compound	space group	method	remark	energy of mixing from La4PtSeS2 and La4PtSeTe2 in the Imma structure [meV/atom]
La8Pt2Se2Te3S	C2/m	HSE06	doubtful: it includes the strain energy of another functional's geometry	40.23